At the HSE06+D3 level, lutetium iodide (space group P63/m) (+5.4% shear, axes [0001] and [11-20]) shows a mean distance to the nearest neighbour of 2.996 Å, a shortest distance from I to its first shell of neighbours of 2.993 Å and a longest distance from I to its first shell of neighbours of 3.016 Å. According to DFT (r2SCAN), La2Pd2Cu (space group C2/m) (using the La2Au2Cu cell parameters) has a mean distance to the nearest neighbour of 2.812 Å and a mean distance from the Pd site to its first shell of neighbours of 3.121 Å. According to DFT (r2SCAN), Pt4NiCu5 (space group P4/mmm) (under biaxial strain of +2% in the (001) plane, other dimensions fixed) has a mean distance to the nearest neighbour of 2.607 Å, a shortest distance from Cu to its first shell of neighbours of 2.481 Å and a longest distance from Cu to its first shell of neighbours of 2.985 Å. At the DFT-PBEsol level, Mg2Sc2Li (space group I4/mmm) (on the lattice of Mg2Sc2Cu) shows a mean distance to the nearest neighbour of 2.930 Å and a mean distance from the Li site to its 8 nearest neighbours of 2.857 Å. At the hybrid DFT (HSE06) level, LuAgO2 (space group P63/mmc) (+1.12% shear, axes [0001] and [1-100]) shows a mean distance to the nearest neighbour of 2.110 Å, a shortest distance from Lu to its first shell of neighbours of 2.243 Å and a longest distance from Lu to its first shell of neighbours of 2.243 Å. According to DFT (r2SCAN), Sr3Ta2O8 (space group R-3m) (+2% uniaxial strain along [1-100], other dimensions held) has a mean distance to the nearest neighbour of 1.997 Å, a shortest distance from O to its first shell of neighbours of 1.837 Å and a longest distance from O to its first shell of neighbours of 1.869 Å. At the DFT (r2SCAN) level, Pb4Sn3Se2Te5 (space group R3m) (-2.25% biaxial strain in the (0001) plane, other dimensions held) shows a mean distance to the nearest neighbour of 3.103 Å, a shortest distance from Sn to its first shell of neighbours of 2.984 Å and a longest distance from Sn to its first shell of neighbours of 3.154 Å. According to DFT (r2SCAN), In3Au2P5 (space group P4/mmm) (on the lattice of In3Ga2P5) has a mean distance to the nearest neighbour of 2.477 Å and a mean distance from the Au site to its 5 nearest neighbours of 2.590 Å. According to DFT-PBEsol, W5Mo4Fe (space group P4/mmm) (using the Nb5Mo4Fe cell parameters) has a mean distance to the nearest neighbour of 2.733 Å and a mean distance from the W site to its first shell of neighbours of 2.833 Å. At the HSE06+D3 level, C6H14N2 (space group P21/c) (+2.25% biaxial strain in the (001) plane, other dimensions held) shows a mean distance to the nearest neighbour of 1.128 Å, a shortest distance from C to its first shell of neighbours of 1.091 Å and a longest distance from C to its first shell of neighbours of 1.106 Å. According to rev-vdW-DF2, VSn2Pt2S10 (space group P-3m1) (using the VSn2Pt2Se10 cell parameters) has a mean distance to the nearest neighbour of 2.525 Å and a mean distance from the S site to its 3 nearest neighbours of 2.526 Å. According to DFT-PBEsol, AuBGeS4 (space group I-4) (using the AgBGeS4 cell parameters) has a mean distance to the nearest neighbour of 2.050 Å and a mean distance from the Au site to its 4 nearest neighbours of 2.453 Å. At the hybrid DFT (HSE06) level, hexagonal diamond Si (space group P63/mmc) (+1.5% shear strain between [11-20] and [0001]) shows a mean distance to the nearest neighbour of 2.347 Å, a shortest distance from Si to its first shell of neighbours of 2.347 Å and a longest distance from Si to its first shell of neighbours of 2.369 Å. According to DFT (r2SCAN), Pt5LiAg2 (space group I4/mmm) (under biaxial strain of +3% in the (001) plane, other dimensions fixed) has a mean distance to the nearest neighbour of 2.757 Å, a shortest distance from Ag to its first shell of neighbours of 2.849 Å and a longest distance from Ag to its first shell of neighbours of 2.951 Å. According to DFT (r2SCAN), AgPtCu2 (space group P2/c) (under biaxial strain of +2% in the (001) plane, other dimensions fixed) has a mean distance to the nearest neighbour of 2.666 Å, a shortest distance from Pt to its first shell of neighbours of 2.662 Å and a longest distance from Pt to its first shell of neighbours of 2.854 Å. According to DFT (r2SCAN), Co4CdIn3 (space group P4/mmm) (using the Co4ZnIn3 cell parameters) has a mean distance to the nearest neighbour of 2.606 Å and a mean distance from the Cd site to its 8 nearest neighbours of 2.643 Å. At the DFT (r2SCAN) level, pretulite (scandium phosphate) (+2.4% strain along [100], no Poisson relaxation) shows a mean distance to the nearest neighbour of 1.643 Å, a shortest distance from Sc to its first shell of neighbours of 2.165 Å and a longest distance from Sc to its first shell of neighbours of 2.269 Å. At the DFT (r2SCAN) level, La2Pt2SiGe3 (space group Amm2) (+3% strain along [001], no Poisson relaxation) shows a mean distance to the nearest neighbour of 2.705 Å, a shortest distance from Pt to its first shell of neighbours of 2.405 Å and a longest distance from Pt to its first shell of neighbours of 2.581 Å. According to DFT (r2SCAN), In2AlS4 (space group I-4) (on the lattice of In2AlSe4) has a mean distance to the nearest neighbour of 2.396 Å and a mean distance from the S site to its 3 nearest neighbours of 2.533 Å. At the DFT (r2SCAN) level, W3Au (space group Pm-3n) (+1.6% strain along [111], no Poisson relaxation) shows a mean distance to the nearest neighbour of 2.609 Å, a shortest distance from Au to its first shell of neighbours of 2.833 Å and a longest distance from Au to its first shell of neighbours of 2.835 Å. According to DFT (r2SCAN), Hf2ZrPd4Ge2Si2 (space group Immm) (using the Hf2ZrNi4Ge2Si2 cell parameters) has a mean distance to the nearest neighbour of 2.463 Å and a mean distance from the Pd site to its 10 nearest neighbours of 2.602 Å. According to DFT (r2SCAN), Cu2Au3Sn (space group Cmmm) (using the Cu2In3Sn cell parameters) has a mean distance to the nearest neighbour of 2.738 Å and a mean distance from the Au site to its 12 nearest neighbours of 3.133 Å. According to DFT (r2SCAN), Zr8Au2GaPd (space group P422) (using the Zr8Cu2GaPd cell parameters) has a mean distance to the nearest neighbour of 2.764 Å and a mean distance from the Au site to its 10 nearest neighbours of 2.810 Å. At the DFT (r2SCAN) level, CsSrH3 (space group Pm-3m) (using the CsCaH3 cell parameters) shows a mean distance to the nearest neighbour of 2.495 Å and a mean distance from the Sr site to its 6 nearest neighbours of 2.304 Å.